Computed values

crystal  symmetry  functional  cell volume per atom [A^3/atom]
LaRu2AsP  P4/nmm  r2SCAN  18.4